Calculated properties

a-InGaZnO₄ (cooling rate 3 K/ps), Zn atom (bonded to 4 O at 1.89 to 2.19 Å), quenched sample no. 3, free of defects by r2SCAN (remark: such values missed their lab check; a learned potential made the glass) → ⁶⁷Zn quadrupole coupling constant (C_Q) 29.0 MHz, η (EFG) 0.22
Si(110)/SiO₂/HfO₂ system, Si dangling bond (backed by three Si, a centre of the Pb family) near the interface, 0.8 Å inside the Si from interface 1, where its top (110) surface meets SiO₂ by HSE06 (remark: one site in one model) → net spin moment, q = -1 0.00 μ_B, length of the shortest bond formed by the Si atom, with Si, in the -1 charge state 2.334 Å, IAO partial charge on Si (charge state -1) -0.34 e
CH₂NH₂* → CH₂NH* + H* on Co/Si-terminated CoSi(100) by harmonic transition-state theory on optB88-vdW//rev-vdW-DF2 (remark: the same calculation in rev-vdW-DF2 missed its lab check on barriers) → decadic logarithm of the forward rate coefficient in s⁻¹ at 200 °C 0.6, decadic logarithm of the forward rate coefficient in s⁻¹ at 300 °C 2.8, decadic logarithm of the forward rate coefficient in s⁻¹ at 400 °C 4.4, log10 of the backward rate constant in site⁻¹ s⁻¹ at 300 °C and unit coverages 1.9
H interstitial in amorphous In-Ga-Zn-O (In:Ga:Zn = 10:1:1), N = 177 atoms, sample 3 by HISS + transition-state theory with r2SCAN prefactors (remark: a learned potential made the glass; the activation energy is too high, to judge by measurements) → log10 of the defect diffusion coefficient in cm²/s for charge state +1 at 100 °C -18.7, log10 of the defect diffusion coefficient in cm²/s for charge state +1 at 200 °C -15.0, log10 of the defect diffusion coefficient in cm²/s for charge state +1 at 300 °C -12.6, log10 of the defect diffusion coefficient in cm²/s for charge state +1 at 400 °C -10.9